First-principles data

| Compound | Symmetry | System | Theory | Remark | Result |
|---|---|---|---|---|---|
| BaInAlTe4 | P4/nbm | - | PBEsol | - | ΔE_f -0.81 eV atom⁻¹ |
| CdHgOSe | Pca21 | (100) surface, 6.7 Å film | LDA | - | ionisation energy 5.65 eV |
| Hf3ZrS8 | R-3m | - | TPSSh | doubtful: it includes the strain energy of another functional's geometry | energy of mixing ΔE_mix (reference states: HfS2 and ZrS2, both in space group R-3m) 0.591 meV/atom |
| P2WO8 | - | N_P in a sheet, 1 in every 6 substituted | r2SCAN | doubtful | ionisation energy 10.12 eV |
| w-BN | P63mc | Cl substituting for N, 6.25% Cl | r2SCAN | doubtful: the cells may differ in a second way, such as a distortion that only some of them made, so their differences needn't come from the stated change | a 2.611 angstrom; lattice constant c 4.282 angstrom; mean distance between the dopant and its 4 nearest neighbours 1.956 angstrom; volume change per atom 7.087 % |
| Cs4KAu5 | P4/mmm | - | PBEsol | - | ΔE_f -0.19 eV atom⁻¹ |
| KICl2 | R-3m | neutral H interstitial, 28-atom cell, from the pure elements | HSE06 | - | defect formation enthalpy ΔH_f 0.47 eV |
| HfZrSbAs(11-20) slab | P-3m1 | 7.7 Å thick film | rev-vdW-DF2 | doubtful: it includes the strain energy of another functional's geometry | surface energy per unit area 1.58 J/m^2 |